DFT results

SrTiO3 perovskite (1 In replacing Ti, 1 H interstitial, 4-f.u. cell), lowest arrangement found, stress-free, space group P1, pseudocubic axes a ≤ b ≤ c, single domain at 0 K and fixed strain | GGA-PBEsol (remark: the same calculation in r2SCAN+rVV10 missed its lab check; the cell is polar, so this may be a frozen ferroelectric's response; omits the quantum motion that keeps real SrTiO3 non-polar) | large-signal permittivity along b over ±1 MV/cm 117 | electric-field-induced polarisation at 1 MV/cm along the stiffer of +b and −b 9.02 μC cm⁻² | energy storage density at 1 MV/cm along b, in the stiffer direction 3.27 J/cm³ | induced dipole moment per unit volume at 1 MV/cm along the dielectrically softer sense of b 11.60 μC cm⁻² | b-axis energy storage density (ESD) at 1 MV/cm in the softer sense 3.76 J/cm³
low-density SiO2 glass, one HCl molecule, at one cell's bottleneck, in a ring of 8 Si and 8 O atoms, centred 2.79 Å from the nearest atom of the undisturbed glass, closest contact H to O 1.77 Å | PBE0-D3(BJ) on r2SCAN+rVV10 geometries (remark: not checked against measurements; the glass is a bond-switching model; the top is approximate, as no saddle converged) | bottleneck energy of the easiest permeation path through the glass, relative to the permeant in vacuum -0.07 eV | migration barrier from the lowest-energy site to the highest saddle point on the most favorable path through the glass 0.39 eV
4H-silicon carbide, boron–carbon defect pair (B_C–C_i), 4H polytype, charge -1, Cs symmetry | HSE06 at r2SCAN's lattice | d(C–B) at the defect 1.444 Å
amorphous In-Ga oxide (In:Ga = 3:1), Ga atom (bonded to 4 O; to 5 O without the defect; 3.23 Å from the defect) at an O vacancy (charge +2; the missing O was bonded to 4 In; nearest metals In at 2.0 Å, In at 2.2 Å, In at 2.3 Å, In at 3.0 Å and Ga at 3.2 Å) | r²SCAN (remark: such values missed their lab check; a learned potential made the glass) | ⁷¹Ga C_Q -14.4 MHz | quadrupolar asymmetry 0.48
Li5Tl2 [R-3m], r2SCAN structure | r2SCAN+SOC + Boltzmann transport with a constant mean free path (remark: the same calculation in r2SCAN missed its lab check; a component's sign depends on the scattering that is assumed) | initial slope dρ_H/dB of the ordinary Hall resistivity for B ∥ a at 295 K (negative if electron-like) 0.126 ×10⁻¹⁰ m³/C | initial slope dρ_H/dB of the ordinary Hall resistivity at 295 K for B ∥ c (negative if electron-like) 1.46 ×10⁻¹⁰ m³/C | ordinary RH at 295 K (low-field limit, directional average, negative if electron-like) 0.570 ×10⁻¹⁰ m³/C
amorphous Si3N4 surface with 4.3 NH2 and 4.3 NH groups per nm², Cl atom (no bond to the surface; accepting 3 H bonds from N) of reacted HCl (split into Cl (with no bond to the surface) and H (on N)), coverage 0.86 per nm² | r2SCAN ΔSCF on r2SCAN+rVV10 geometries (remark: not checked against measurements; one small patch, and a learned potential made the glass; the surface is metastable, as it has a lower form; other products may be lower) | Cl 2p3/2 core-level shift (CLS) from the line of Cl bound to H in gas-phase HCl -6.53 eV | Cl 2p3/2 XPS shift due to initial-state effects, relative to H-bound Cl in HCl vapor -4.03 eV | Cl 2p3/2 core-level shift minus its initial-state part, relative to Cl bonded to H in gas-phase HCl -2.50 eV
ZrN [Fm-3m], free-standing 0.62 nm diameter [111] nanowire, 20 atoms per repeat, as Zr10N10, 300 K, current along the wire | PBEsol on rescaled r2SCAN geometries (remark: not checked against measurements) | ballistic Landauer conductance at μ − EF = -0.2 eV 0.575 G₀ | ballistic Landauer conductance at μ − EF = -0.1 eV 0.967 G₀ | ballistic Landauer conductance at μ − EF = +0.1 eV 1.35 G₀ | ballistic Landauer conductance at μ − EF = +0.2 eV 1.44 G₀
antiparallel bilayer of MoSe2 in AbA BaB stacking, sites lettered from the bottom, anions in capitals | rev-vdW-DF2 (remark: not checked against measurements; sensitive to the choice of valence shells) | interlayer separation measured between the facing planes of atoms 3.165 Å
regular Zr-O bonding site near the all-amorphous interface of ZrO2 on SiO2, 2.1 Å into the amorphous ZrO2 from interface 1, total charge 0, reaction: Zr-O + H2 → Zr-H + H-O | HSE (remark: one path at one site in one model; not checked against measurements) | relative energy of the initial state (zero: separated neutral site and H2 gas molecule) 0.08 eV | relative energy of the transition state (zero: separated neutral site and H2 gas molecule) 2.25 eV | FS energy referenced to the separated reactants, neutral site and gas-phase H2 1.91 eV
ferroelectric orthorhombic hafnia, copper interstitial (Cu_i) | r²SCAN | dNN(Cu–O) at q = +3 1.81 Å | dNN(Cu–O) at q = +2 1.85 Å | dNN(Cu–O) at q = -1 2.01 Å
copper dialuminide (CuAl2) [I4/mcm], vacancy-mediated migration of nickel, on Al's site, paired with a vacancy of Al, rich limits set by the pure elements or spontaneous vacancies, ignoring other compounds | optB86b-vdW on r2SCAN geometries (remark: the same calculation in r2SCAN missed its lab check; diffusion in real samples may be far faster) | activation energy of diffusion with equilibrium vacancies, Cu-rich 1.77 eV | activation energy of diffusion with equilibrium vacancies, Al-rich 2.01 eV
fourth intermediate in the aqueous cleavage of the Si-N bond of Si(NH2)2F-NHSiH3 (a cluster model of silicon nitride) by HF, 3 further explicit waters, etchant at 1 mol/L, associative path; at this point: adduct | B3LYP-D4/C-PCM | Si–N(leaving group) distance 1.956 Å | silicon–oxygen distance in the new bond 1.701 Å | angle between the newly formed bond and the leaving-group bond 92 °
one Ru atom on a substrate-free GaS single layer with an isolated S vacancy in the uppermost S plane | rev-vdW-DF2 on r2SCAN+rVV10 geometries (remark: not checked against measurements; the highest hop lies on one face, not in the crossing; leaving the opening costs more) | permeation barrier across the sheet, referenced to the lowest-energy site 5.09 eV
TaN(001)/amorphous SiO2/TaN(001) with an excess of 4.0 O atoms nm⁻², O atom (bonded to 2 Si at 1.61 to 1.63 Å with an angle of 146°; 5.3 Å into the amorphous SiO2 from the electrode's outer plane) in a stack | PBEsol ΔSCF on r2SCAN geometries (remark: atoms' shifts narrowly missed their lab check; one small model of the interface; the shift's zero is unsure by a few tenths of an eV) | O 1s binding energy shift relative to the average in amorphous SiO2 at 3 to 5.5 Å from the metal 0.18 eV | initial-state part of the O 1s XPS chemical shift, measured from the mean peak position 3–5.5 Å away from the metal in the amorphous SiO2 0.13 eV | final-state term of ΔEB(O 1s) relative to the mean line 3–5.5 Å from the metal in a-SiO2 0.05 eV
a-In-Zn-O (cation ratio In:Zn = 1:3), Zn atom (bonded to 4 O; 3.09 Å from the defect) at an O vacancy holding one H (charge -1; as H on metal; the missing O was bonded to 1 In and 3 Zn; nearest metals In at 1.4 Å, Zn at 1.8 Å, Zn at 2.1 Å, Zn at 2.7 Å and Zn at 3.3 Å) | LAK on r2SCAN geometries (remark: such values missed their lab check; a learned potential made the glass; it may ionize in a larger cell; metals trap two of the electrons, and in HSE06 such forms are almost never as stable as charge +1) | ⁶⁷Zn quadrupole coupling constant (C_Q) -26.1 MHz
the reaction NH2N* → NHN* + H* on Ir(111) | RPBE//rev-vdW-DF2 | energy barrier for the surface reaction from the adsorbed initial state 0.95 eV
surface step CH2OH(ads) → CH2(ads) + OH(ads) on CsCl-structured RuSi(110) with mixed Ru/Si termination | rev-vdW-DF2 | breaking C-O bond distance at the TS 2.02 Å | TS imaginary mode frequency with a frozen slab (absolute value) 289 1/cm | q_Bader(ads) at the TS -0.69 e | zero-point vibrational energy correction to the forward reaction barrier -0.08 eV
aqueous conversion of [WO(O2)(OH)2(H2O)2] (distorted pentagonal bipyramidal, singlet, ligand bound by 2 O) to [WO(O2)(OH)2] (square pyramidal, singlet, ligand bound by 2 O), balanced by liquid water; ligand, in any protonation state: peroxide | r2SCAN-D4/SMD//B3LYP-D4 with no outer waters (remark: not checked against measurements) | standard free energy change ΔG° at 25 °C 12.5 kJ/mol
low-density amorphous structure of InGaZnO4 at 4.75 grams per cubic centimetre, Zn atom (bonded to 3 O; to 4 O without the defect; 2.64 Å from the defect) at interstitial H (charge -1; as a hydroxyl; nearest metals Zn at 2.6 Å, In at 2.7 Å, Ga at 2.7 Å, Zn at 2.8 Å and Ga at 2.9 Å) | r²SCAN (remark: not checked against measurements; a learned potential made the glass; metals trap two of the electrons, and in HSE06 such forms are almost never as stable as charge +1; includes a lasting rearrangement of the glass; without the cell's charged background, about 0.2 eV higher per unit of positive charge; with the core hole its sign may differ) | initial-state Zn 1s binding energy relative to the average for zinc in the defect-free film 0.67 eV | ΔEB(Zn 1s, initial state) with respect to the same site in the defect-free cell 0.25 eV
Ge–H bond cleavage in the germanium cluster model GeH(GeH3)2-H by OH⁻ in aqueous solution, 1 further explicit water, etchant at 1 mol/L, direct path with no adduct | PBE0-D3(BJ)/SMD//B3LYP-D4 (remark: this method missed its lab check; with so few waters the separated reactants lie too high, so the etchant seems too reactive) | complexation free energy at 25 °C (reactant complex minus separated reactants) 25.9 kJ/mol | relative free energy of the post-cleavage intermediate carrying a new group on its center (25 °C, sum of isolated reactants set to zero) 89.6 kJ/mol | TS2 free energy referenced to the free reactants (H-transfer step, T = 25 °C) 92.4 kJ/mol | G_rel of the product complex (25 °C, reference: infinitely separated reactants) 23.8 kJ/mol
Si(100)-(2×1), with one H on each dimer atom, reaction Si-H* + Hacac → Si-acac* + H2 (Hacac = acetylacetone (enol)), 1.18 nm² cell | HSE06-D3(BJ)//r2SCAN+rVV10 (remark: r2SCAN+rVV10 missed its lab check on barriers; a higher saddle may lie on the way) | ΔE‡ (from the adsorbed state) 1.38 eV | TS energy relative to separated reactants 0.95 eV
substitutional H on an O site in amorphous indium gallium oxide (In/Ga = 1/2), mean over sites, Fermi level at the conduction band minimum, against ½O2 and ½H2 | r²SCAN (remark: a learned potential made the glass; not checked against measurements) | energy of formation for charge state +1 3.39 eV
SiO2 on Si(111) (model 2), Si dangling bond (backed by three Si, a centre of the Pb family) near the interface, 1.6 Å into the Si from interface 1 | HSE (remark: one site in one model) | total spin moment in charge state 0 1 μB | shortest bond distance from the Si atom, to a neighboring Si, charge state 0 2.329 Å | IAO charge of the Si atom, charge state 0 -0.01 e | maximum on-site spin moment from Hirshfeld partitioning, on Si, charge state 0 0.59 μB
zinc blende GaN with Yb on 4.17% of the cation sites, stress-free, one quasi-random Ga46Yb2N48 cell | GGA-PBEsol (remark: not checked against measurements) | lattice constant a 4.524 Å